ordered Sn<sub>0.25</sub>Si<sub>0.25</sub>Ge<sub>0.5</sub> (space group #160), -3% biaxial strain in the (0001) plane by GAM → N(E) within ~0.2 eV of E<sub>F</sub> 0.060 states/eV per atom, strain-induced change in total energy 21.32 meV atom⁻¹, mean in-plane stress σ<sub>∥</sub> (positive = tensile) -4.276 GPa